DFT results

Crystal & Space group & System & Method & Remark & Result & experiment \\
\hline
Na$_{3}$Cl$_{2}$I & P$\bar{3}$m1, no. 164 & substitutional sulfur impurity at the iodine site, (0001) biaxial strain ε$_{∥}$ = +2.4% (ordered-cell indexing), 1 of 4 sublattice sites & DFT (PBE) & - & theoretical largest gap near E$_{F}$ 2.887 eV; theoretical energy gap between occupied and unoccupied states 0.000 eV & - \\
Zn$_{2}$PBr & P3m1, no. 156 & isolated sheet, 3-layer & TPSS & doubtful & vacuum work function 3.79 eV & - \\
LaCuSb2 & P4/nmm & (100) surface, 6.6 Å film & DFT (PBE) & - & surface energy γ 0.81 J/m² & - \\
CoCuGeSi & Pmc2$_{1}$, no. 26 & - & PET-OMat-S (machine-learned potential) & without LO-TO splitting & maximum zone-center phonon frequency (no LO-TO splitting) 375 cm^-1 & - \\
Sr$_{2}$MnSnO$_{6}$ & P$\bar{3}$m1, no. 164 & - & hybrid DFT (HSE06) & doubtful: the step to a band edge, which was taken from another method's bands, may not hold here & theoretical band-gap energy 3.79 eV & - \\
InGa2As3 & P21 & Zn substituting for Ga (site 1 of 2), 1 in 8 & PBEsol+D3(BJ) & - & theoretical energy gap between occupied and unoccupied states 0.000 eV & - \\
Nb$_{4}$C$_{3}$N$_{2}$ & C2/m, no. 12 & - & DFT (PBE) & - & theoretical band-gap energy 0.00 eV & - \\
rocksalt MgSe & - & neutral magnesium vacancy, 54 atoms per supercell & DFT (PBE) & doubtful & total magnetization of the cell 0.119 Bohr magnetons; max. atomic spin moment m$_{s}$ 0.006 Bohr magnetons & - \\
tetragonal K2PtCl4 (potassium tetrachloroplatinate) & #123 & neutral potassium vacancy, vs. pure elements, 28 atoms/cell & r2SCAN+D3(BJ)-ATM & - & defect formation energy 4.78 eV & - \\
ZnSiCS & R3m, no. 160 & isolated sheet, 3-layer & PBE+D3(BJ) & - & cleavage energy 0.52 J/m² & - \\
BeCd$_{2}$Te$_{3}$ & P3m1, no. 156 & - & HSEsol & - & theoretical largest gap near E$_{F}$ 1.879 eV; theoretical energy gap between occupied and unoccupied states 1.879 eV & - \\
Nb6AsP5 & Imm2 & (010) surface, 10.0 Å film & DFT (PBE) & - & DOS near E$_{F}$ (about ±0.2 eV) 0.563 states/eV per atom & - \\
ZrMo3Te8 & Pm & - & r2SCAN+SOC & doubtful: it includes the strain energy of another functional's geometry & ΔE$_{f}$ -0.37 eV atom⁻¹ & - \\
InGa$_{3}$AlP$_{4}$As & Cm, no. 8 & - & DFT (r2SCAN) & - & average distance between Ga and its 4 nearest neighbours 2.387 Å; average distance between In and its 4 nearest neighbours 2.546 Å & - \\
W$_{6}$Mo(110) surface & C2/m, no. 12 & 4.3 Å slab & DFT (PBEsol) & - & average nearest-neighbor distance 2.495 Å; slab thickness d between the centres of the outermost atoms 3.102 Å; closest atom–atom distance 2.464 Å & - \\
hexagonal CdTe(10$\bar{1}$0) surface & - & 4.0 Å slab & DFT (PBE) & - & E$_{vac}$ − E$_{VBM}$ 5.37 eV & CdTe (F-43m): ionisation energy 5.7 eV \\